Computed values

r2SCAN predicts that hexagonal EuAlSn (P6_3/mmc) has a magnetic moment per atom of 2.34 μ_B/atom.
r2SCAN+U+rVV10 gives K3CoCl5 (I4/mcm) a magnetic moment per atom of 0.00 μ_B/atom.
r2SCAN+rVV10 gives triclinic C6H13Cl2CoN5O4 (P-1) a magnetic moment per atom of 0.00 μ_B/atom.
r2SCAN predicts that monoclinic KVP2S7 (C2) has a magnetic moment per atom of 0.00 μ_B/atom.
r2SCAN gives hexagonal TiCuSn (P6_3/mmc) a magnetic moment per atom of 0.00 μ_B/atom.
r2SCAN+U predicts that trigonal CaUTaO6 (P-31c) has a magnetic moment per atom of 0.11 μ_B/atom.
r2SCAN predicts that hexagonal Ti2VNi12Al (P-6m2) has a magnetic moment per atom of 0.00 μ_B/atom.
r2SCAN gives V6Ru5Ir (P2/m) a magnetic moment per atom of 0.00 μ_B/atom.
r2SCAN+U predicts that CsW(PO4)2 (C2/m) has a magnetic moment per atom of 0.00 μ_B/atom.
r2SCAN gives rhombohedral Eu6SeO12 (R-3) a magnetic moment per atom of 1.89 μ_B/atom.
r2SCAN predicts that tetragonal La9In2Sn (P4/mmm) has a magnetic moment per atom of 0.20 μ_B/atom.
r2SCAN predicts that monoclinic Sc6C3S2 (C2/m) has a magnetic moment per atom of 0.07 μ_B/atom.
r2SCAN predicts that rhombohedral NiCoTe6 (R-3) has a magnetic moment per atom of 0.00 μ_B/atom.
r2SCAN+U predicts that trigonal CeNiV2O8 (P-3m1) has a magnetic moment per atom of 0.17 μ_B/atom.
r2SCAN+rVV10 gives orthorhombic MnSn2Se3 (Pnma) a magnetic moment per atom of 0.00 μ_B/atom.
r2SCAN+rVV10 predicts that rhombohedral K3Sc3UTe8 (R-3m) has a magnetic moment per atom of 0.13 μ_B/atom.